* the reaction RuHF4* → RuF4* + H* on Ru(0001): harmonic transition-state theory on rev-vdW-DF2 (remark: this method missed its lab check on barriers; further bonds break past the saddle) log10 of the rate constant of the forward reaction in s⁻¹ at 200 °C 12.2, log10 of the rate constant of the forward reaction in s⁻¹ at 300 °C 12.4, log10 of the rate constant of the forward reaction in s⁻¹ at 400 °C 12.6, log₁₀(k_−1/s⁻¹), reverse step, per site with θ = 1 for each reacting adsorbate, T = 300 °C 8.9